DFT results

When interstitial Ti at the Lomer edge dislocation in Si in Fd-3m (Burgers vector 1/2⟨110⟩, line along ⟨110⟩, glide plane (001), core structure: 5/7 ring, one defect per 15.4 Å of line) is calculated with r2SCAN (remark: this method missed its lab check; the clean core has a lower form, which was corrected for; the crystal between the cell's cores is strongly sheared), the binding energy to the dislocation (positive if they attract, charge +1) is 0.32 eV and the binding energy to the dislocation (positive if they attract, charge 0) is 0.74 eV.